Simulation summary

monoclinic Ta4CuAgGa2 [No. 6] | r²SCAN | mean density of states in a window of roughly ±0.2 eV centred on E_F: 0.423 states/eV per atom